Simulation summary

crystal	symmetry	theory	result
Ca$_2$Zn$_2$Sn$_3$	Cmcm	r²SCAN	absorptive part ε$_2$ of the interband dielectric function averaged from 800 to 2500 nm 27
ScFe$_4$B$_2$	Cmmm	r²SCAN	Drude plasma frequency 4.45 eV; square root of the mean-square Fermi velocity 4.01 ×10⁵ m/s; resistivity–mean free path product (ρλ) 10.9 ×10⁻¹⁶ Ω m²; min. plasma freq. 3.86 eV; maximum plasma energy ħω_p 4.86 eV; resistivity–mean free path product along the best axis 9.32 ×10⁻¹⁶ Ω m²
NiPtTeO6	P42nm	r2SCAN+U	Weiss temperature -59 K
Zr2Pt2Zn15	R-3m	r²SCAN	L* 76; a* value 1; CIELAB yellow-blue coordinate b* 7; chroma C* 7
Rb6I2BrCl2	C2/m	r2SCAN+rVV10	number of 4p electrons per rubidium atom in filled states 6.0; rubidium 4p band centre (filled states only, Fermi level at zero) -13.24 eV; number of 5p electrons per iodine atom in filled states 5.7; iodine 5p band centre (filled states only, Fermi level at zero) -4.29 eV; number of 4p electrons per bromine atom in filled states 5.8; bromine 4p band centre (filled states only, Fermi level at zero) -4.88 eV
NiPtGa	Pnma	r²SCAN	atomic volume 13 A^3/atom
La6PtIn2	P-62m	r²SCAN	fractional change in magnetic moment per fractional change in volume 2.67; bulk modulus (K) 37.5 GPa
Cs$_2$TiW$_3$O$_{12}$	R$\bar{3}$m	r²SCAN	energy offset between the first and second valence bands 0.00 eV
C$_6$H$_2$N$_6$O$_2$	P2$_1$/c	r2SCAN+rVV10	E_above_hull 353 meV atom⁻¹; atomization energy per atom 5.35 eV per atom; mass per unit volume 1.95 g cm⁻³
Hf2Ir5GaB2	P4/mbm	r²SCAN	atomic volume 14 A^3/atom
Sr$_2$Pd$_3$Bi$_3$	Immm	r2SCAN+rVV10	heat of formation -0.7 eV per atom
wurtzite-derived Zn$_2$PN$_3$	-	r2SCAN+SOC	valence-band spin splitting 6 meV; conduction-band spin splitting 0.00 meV
Rb$_2$BaPbBr$_6$	P2$_1$/c	r2SCAN+rVV10	number of 6p electrons per lead atom in filled states 1.4; number of 4p electrons per bromine atom in filled states 5.7; Br 4p-band center vs. VBM (occupied states) -1.24 eV
C$_{10}$H$_{16}$Br$_2$N$_2$O$_2$S	P$\bar{1}$	r2SCAN+rVV10	calculated smallest direct gap 3.88 eV
NiSiSb	P2$_1$/c	r²SCAN	calculated band gap in the presence of spin-orbit coupling 0.00 eV
Nb$_6$AlSb	Pm$\bar{3}$	r²SCAN	magnetization 0.10 T; spin polarization at E$_F$ -16 %
BaMnAlF$_7$	C2/c	r2SCAN+U	heat of formation -3.8 eV per atom
Na$_2$PbRh$_2$O$_6$	C2/m	HSE	calculated smallest direct gap 2.68 eV; calculated band gap in the presence of spin-orbit coupling 2.25 eV; calculated lowest direct bandgap including spin-orbit interaction 2.66 eV
GdPt$_2$In	P6$_3$/mmc	r²SCAN	number of 5s electrons per indium atom in filled states 1.2; indium 5s band centre (filled states only, Fermi level at zero) -6.25 eV; number of 5p electrons per indium atom in filled states 2.1; indium 5p band centre (filled states only, Fermi level at zero) -3.47 eV
Sc6Ir7Ga16	Fm-3m	r²SCAN	L* 77; a* value -5; CIELAB yellow-blue coordinate b* 7; chroma C* 9
Hf$_4$Ni$_3$Al$_{16}$	P4/mmm	r²SCAN	small-sphere absorption in water over the 400–700 nm range 13 μm²/μm³; small-sphere absorption in water over the 700–1350 nm range 4.8 μm²/μm³
Ba$_2$Au$_3$Sn$_4$As	P$\bar{4}$m2	r²SCAN	N(E$_F$) including spin-orbit coupling 0.35 per eV per atom
LaRuGa	Pnma	r²SCAN	magnitude of the Ru quadrupole coupling constant 82.5 MHz; frequency of the uppermost Ru NQR line 24.2 MHz; EFG V$_{zz}$ (Ga) 4.54 ×10²¹ V/m²; quadrupole asymmetry parameter for gallium 0.81; magnitude of the Ga quadrupole coupling constant 18.8 MHz; frequency of the uppermost Ga NQR line 10.4 MHz
AcI$_2$Cl	Cmcm	r2SCAN+rVV10	mean Bader effective charge Q$_B$ of Ac 2.11 e; mean Bader effective charge Q$_B$ of I -0.68 e; mean Bader effective charge Q$_B$ of Cl -0.76 e